DFT results

According to MACE-MPA-0 (machine-learned potential), GaAl2P3 (space group Cmc21) (Cmc21 order with 44% unlike pairs) has a total energy with respect to the Cm-ordered phase of 0.474 meV/atom.